Computed values

- LaEuZr2N4 in R-3m: DFT-r2SCAN G 124 GPa, elastic modulus 302 GPa
- Ba5SiO4Cl6 in No. 15: r2SCAN+rVV10 G 19 GPa, elastic modulus 49 GPa
- rubidium dihydrogen orthophosphate in No. 14: DFT-r2SCAN G 57 GPa, elastic modulus 145 GPa
- GdNbB4 in P6/mmm: DFT-r2SCAN G 212.7 GPa, elastic modulus 482 GPa
- α-elemental uranium: DFT-r2SCAN G 122 GPa, elastic modulus 292 GPa [measured: shear modulus 73.1 GPa (polycrystal, 298 K), Young's modulus 205 GPa (α, dynamic method)]
- Ni2ZrGa in No. 166: DFT-r2SCAN G 42 GPa, elastic modulus 116 GPa
- rubidium germanium tribromide in No. 127: r2SCAN+rVV10 G 14 GPa, elastic modulus 35 GPa
- CdPdF6 in No. 148: DFT-r2SCAN G 18 GPa, elastic modulus 45 GPa
- VReO6 in No. 146: r2SCAN+rVV10 G 23 GPa, elastic modulus 61 GPa
- V3B4 in Immm: DFT-PBE G 235 GPa, elastic modulus 551 GPa
- AgBi(CO3)2 in No. 148: r2SCAN+rVV10 G 17 GPa, elastic modulus 47 GPa
- NaLi2WO3F3 in P21/m: r2SCAN+rVV10 G 32 GPa, elastic modulus 80 GPa